Computed values

When a substitutional iron impurity at the silicon site (FeSi) in rhombohedral barium metasilicate (R-3m, #166) is calculated with the study of a defect (r2SCAN, against HSE06's band edges), the defect's formation energy in mid-gap, under the growth that favours it is -2.47 eV.